Q: What does MACE-MPA-0 (machine-learned potential) give for Mg2CdZnO4 in Pmm2?
A: The volume is 10.9 Å³ per atom.